formula; space group; case; method; remark; result
PdNiSn; P-62m, no. 189; -; PBEsol; doubtful; average DOS within approximately ±0.2 eV of the Fermi level 0.371 states/eV per atom
SnTe2; P63mc, no. 186; uniaxial [0001] strain of +3%; rMS-RPBEl; -; average DOS within approximately ±0.2 eV of the Fermi level 0.446 states/eV per atom
VRh3; Pm-3m, no. 221; -; r2SCAN; -; "average DOS within approximately ±0.2 eV of the Fermi level 0.553 states/eV per atom; Fermi-surface average of v_F 5.120 10⁵ m/s; G_Hill 169.1 GPa; VRH-averaged elastic modulus E 422.2 GPa; c11 441.0 GPa; c12 198.7 GPa"
InSn; P-6m2, no. 187; -; r2SCAN; -; average DOS within approximately ±0.2 eV of the Fermi level 0.502 states/eV per atom